crystal & symmetry & case & functional & result \\
\hline
Ni$_2$MnO$_3$ & P$\bar{3}$m1 & double counting: following, kelvin: 600 & PBEsol+DMFT at 600 K, paramagnetic & gap of the paramagnet by DMFT 3.8 eV; paramagnet's largest lasting local moment along one axis by DMFT 4.8 μB; largest instantaneous local moment along one axis by DMFT 4.83 μB \\
SrMnHf$_2$O$_6$ & Pmc2$_1$ & double counting: following, kelvin: 600 & PBEsol+DMFT at 600 K, paramagnetic & gap of the paramagnet by DMFT 5.3 eV; paramagnet's largest lasting local moment along one axis by DMFT 4.9 μB; largest instantaneous local moment along one axis by DMFT 4.88 μB \\
MnWO4 & P2/c & double counting: following, kelvin: 600 & PBEsol+DMFT at 600 K, paramagnetic & gap of the paramagnet by DMFT 2.8 eV; paramagnet's largest lasting local moment along one axis by DMFT 4.8 μB; largest instantaneous local moment along one axis by DMFT 4.83 μB \\
Mg5CoO6 & C2/m & double counting: following, kelvin: 600 & PBEsol+DMFT at 600 K, paramagnetic & gap of the paramagnet by DMFT 5.6 eV; paramagnet's largest lasting local moment along one axis by DMFT 2.9 μB; largest instantaneous local moment along one axis by DMFT 2.90 μB \\
Be2CoO3 & Cmc21 & double counting: following, kelvin: 600 & PBEsol+DMFT at 600 K, paramagnetic & gap of the paramagnet by DMFT 5.1 eV; paramagnet's largest lasting local moment along one axis by DMFT 2.9 μB; largest instantaneous local moment along one axis by DMFT 2.89 μB \\
MnSiO$_3$ & P2$_1$/c & double counting: following, kelvin: 600 & PBEsol+DMFT at 600 K, paramagnetic & gap of the paramagnet by DMFT 4.6 eV; paramagnet's largest lasting local moment along one axis by DMFT 4.9 μB; largest instantaneous local moment along one axis by DMFT 4.88 μB \\
K$_6$TcAs$_4$ & P6$_3$mc & double counting: following, kelvin: 600 & PBEsol+DMFT at 600 K, paramagnetic & gap of the paramagnet by DMFT 0.0 eV; mass enhancement by DMFT 1.3; electronic heat capacity coefficient γ by DMFT, per formula unit 36.7 mJ/(mol K²); paramagnet's largest lasting local moment along one axis by DMFT 0.7 μB; largest instantaneous local moment along one axis by DMFT 1.84 μB \\
LiCr3O8 & C2/m & double counting: following, kelvin: 600 & PBEsol+DMFT at 600 K, paramagnetic & gap of the paramagnet by DMFT 1.5 eV; paramagnet's largest lasting local moment along one axis by DMFT 2.8 μB; largest instantaneous local moment along one axis by DMFT 3.01 μB \\
MnB$_2$O$_4$ & Pc & double counting: following, kelvin: 600 & PBEsol+DMFT at 600 K, paramagnetic & gap of the paramagnet by DMFT 6.1 eV; paramagnet's largest lasting local moment along one axis by DMFT 4.9 μB; largest instantaneous local moment along one axis by DMFT 4.88 μB \\
K$_2$MnV$_2$O$_7$ & P$\bar{4}$2$_1$m & double counting: following, kelvin: 600 & PBEsol+DMFT at 600 K, paramagnetic & gap of the paramagnet by DMFT 2.8 eV; paramagnet's largest lasting local moment along one axis by DMFT 4.8 μB; largest instantaneous local moment along one axis by DMFT 4.80 μB \\
Rb$_2$FeI$_4$ & P$\bar{1}$ & double counting: following, kelvin: 600 & PBEsol+DMFT at 600 K, paramagnetic & gap of the paramagnet by DMFT 2.5 eV; paramagnet's largest lasting local moment along one axis by DMFT 3.9 μB; largest instantaneous local moment along one axis by DMFT 3.88 μB \\
BeCoSiO$_4$ & I2$_1$2$_1$2$_1$ & double counting: following, kelvin: 600 & PBEsol+DMFT at 600 K, paramagnetic & gap of the paramagnet by DMFT 4.8 eV; paramagnet's largest lasting local moment along one axis by DMFT 2.9 μB; largest instantaneous local moment along one axis by DMFT 2.90 μB \\
Co2SiO4 & I-42d & double counting: following, kelvin: 600 & PBEsol+DMFT at 600 K, paramagnetic & gap of the paramagnet by DMFT 4.7 eV; paramagnet's largest lasting local moment along one axis by DMFT 2.9 μB; largest instantaneous local moment along one axis by DMFT 2.90 μB \\
PbMn2O3 & C2/c & double counting: following, kelvin: 600 & PBEsol+DMFT at 600 K, paramagnetic & gap of the paramagnet by DMFT 3.0 eV; paramagnet's largest lasting local moment along one axis by DMFT 4.8 μB; largest instantaneous local moment along one axis by DMFT 4.83 μB \\
Rb$_3$MnO$_3$ & C2/m & double counting: following, kelvin: 600 & PBEsol+DMFT at 600 K, paramagnetic & gap of the paramagnet by DMFT 0.9 eV; paramagnet's largest lasting local moment along one axis by DMFT 3.8 μB; largest instantaneous local moment along one axis by DMFT 3.92 μB \\
scacchite (MnCl2) & R-3m & double counting: following, kelvin: 600 & PBEsol+DMFT at 600 K, paramagnetic & gap of the paramagnet by DMFT 5.3 eV; paramagnet's largest lasting local moment along one axis by DMFT 4.9 μB; largest instantaneous local moment along one axis by DMFT 4.87 μB \\